DFT results

## monoclinic hafnia (P2_1/c, monoclinic), Nb_Hf-V_O complex, charge -2, spin 1/2, on the O site with 4 Hf at a mean 2.20 Å, about C1 symmetry, nucleus: O with 2 Hf at 2.01 to 2.02 Å and 1 Nb at 2.08 Å, 2.08 Å from the atom with the most spin
DD-PBE0 on HSE06 geometries results
isotropic ¹⁷O hyperfine coupling a: -2.26 MHz
axial ¹⁷O hyperfine coupling b (A∥ = a + 2b): -5.53 MHz
net spin on the atom (in its Voronoi cell): 0.046 electrons

## baddeleyite (zirconium dioxide), Pd_Zr center, charge +2, spin 1, about C1 symmetry, nucleus: O with 3 Zr at 2.17 to 2.25 Å, 2.61 Å from the atom with the most spin
DD-PBE0 on HSE06 geometries results
remark: a lower, rearranged state exists
isotropic ¹⁷O hyperfine coupling a: -22.1 MHz
axial ¹⁷O hyperfine coupling b (A∥ = a + 2b): -60.2 MHz
quadrupole coupling eQVzz/h of ¹⁷O: -13.1 MHz
net spin on the atom (in its Voronoi cell): 0.788 electrons

## α-Al2O3 (R-3c), Ru on Al's site, charge -2, spin 1/2, about C1 symmetry, nucleus: O with 3 Al at 1.79 to 1.95 Å and 1 Ru at 2.14 Å, 2.14 Å from the atom with the most spin, mean of 2 alike
r2SCAN on HSE06 geometries results
remark: this charge is never the stable one; in a test radical the isotropic part was over 25% off the all-electron value
isotropic ¹⁷O hyperfine coupling a: -6.87 MHz
axial ¹⁷O hyperfine coupling b (A∥ = a + 2b): -1.31 MHz

## HfZrO4 (HZO) (Pc, monoclinic), C_O-Ta_Hf complex, polar orthorhombic phase, Hf and Zr in alternate (001) planes, charge 0, spin 1/2, on the O site with 2 Hf and 1 Zr at a mean 2.11 Å, about C1 symmetry, nucleus: O with 2 Hf at 2.05 to 2.15 Å and 1 Zr at 2.14 Å, 2.72 Å from the atom with the most spin
PBEsol on HSE06 geometries results
remark: this charge is never the stable one
isotropic ¹⁷O hyperfine coupling a: -14.1 MHz
axial ¹⁷O hyperfine coupling b (A∥ = a + 2b): -6.95 MHz
quadrupole coupling eQVzz/h of ¹⁷O: 1.41 MHz
net spin on the atom (in its Voronoi cell): 0.047 electrons

## alpha-quartz SiO2 (P3221), Ga on Si's site next to interstitial Cu, charge +1, spin 1/2, about C1 symmetry, nucleus: O with 2 Si at 1.68 Å and 1 Cu at 1.93 Å, 1.93 Å from the atom with the most spin
HSE06 results
isotropic ¹⁷O hyperfine coupling a: -25.0 MHz
axial ¹⁷O hyperfine coupling b (A∥ = a + 2b): -6.88 MHz
quadrupole coupling eQVzz/h of ¹⁷O: 5.16 MHz
field-gradient asymmetry η: 0.62
net spin on the atom (in its Voronoi cell): 0.034 electrons
net s spin on the atom (in its PAW sphere): 0.003 electrons

## HfSiO4 (hafnium orthosilicate) (I4_1/amd, tetragonal), Si_Hf-Y_Hf complex, charge -2, spin 1/2, about C1 symmetry, nucleus: O with 2 Si at 1.65 to 1.75 Å and 1 Hf at 2.31 Å, 1.75 Å from the atom with the most spin
PBEsol on HSE06 geometries results
isotropic ¹⁷O hyperfine coupling a: -72.9 MHz
axial ¹⁷O hyperfine coupling b (A∥ = a + 2b): -7.06 MHz
quadrupole coupling eQVzz/h of ¹⁷O: -4.56 MHz
net spin on the atom (in its Voronoi cell): 0.048 electrons

## MgO (magnesia), Fe_Mg center, charge 0, spin 2, about C2h symmetry, nucleus: O with 5 Mg at 2.06 to 2.10 Å and 1 Fe at 2.15 Å, 2.15 Å from the atom with the most spin, mean of 4 alike
DD-PBE0 on HSE06 geometries results
isotropic ¹⁷O hyperfine coupling a: -9.42 MHz
axial ¹⁷O hyperfine coupling b (A∥ = a + 2b): -1.82 MHz
quadrupole coupling eQVzz/h of ¹⁷O: -0.68 MHz
net spin on the atom (in its Voronoi cell): 0.042 electrons

## monoclinic gallium(III) oxide, Sr_Ga center, charge +2, spin 3/2, on the Ga site with 6 O at a mean 2.00 Å, about Cs symmetry, nucleus: O with 3 Ga at 1.92 to 2.07 Å, 5.18 Å from the atom with the most spin
DD-PBE0 on HSE06 geometries results
remark: a lower, rearranged state exists; a state with opposed spins is lower; the ground state is unsure
isotropic ¹⁷O hyperfine coupling a: -28.3 MHz
axial ¹⁷O hyperfine coupling b (A∥ = a + 2b): -23.5 MHz
quadrupole coupling eQVzz/h of ¹⁷O: -3.25 MHz
net spin on the atom (in its Voronoi cell): 0.431 electrons